[transition-state theory on r2SCAN+rVV10 with PBEsol's prefactor] lone ruthenium adatom on a pseudomorphic Co monolayer film on Cu(100) (remark: not checked against measurements; the adatom is metastable, as it's lower once it enters or rearranges the surface; the added element's arrangement is assumed; the prefactor is assumed, and may be tenfold off): rate per path of exchange with a surface atom (25 °C) = 4.4e-08 s⁻¹, rate per path of exchange with a surface atom (100 °C) = 0.00042 s⁻¹, rate per path of exchange with a surface atom (250 °C) = 14 s⁻¹, rate per path of exchange with a surface atom (400 °C) = 4600 s⁻¹